DFT results

At the PBE level, Zn_{Al} (10-fold site) in RuCuAl4 (No. 166) (25% Zn substitution) shows an average DOS within approximately ±0.4 eV of the Fermi level of 0.444 states/eV per atom.

According to r²SCAN, As_{P} (q = 0) in CaFe2PAs (No. 107) (25-site supercell) has an average DOS within approximately ±0.4 eV of the Fermi level of 0.501 states/eV per atom.

According to PBEsol, Au_{Pt} in α-Pt2Si (substituted fraction x = 1/16) has an average DOS within approximately ±0.4 eV of the Fermi level of 0.256 states/eV per atom.

At the AM05 level, pyrite-type RhTe2 shows an average DOS within approximately ±0.4 eV of the Fermi level of 0.636 states/eV per atom.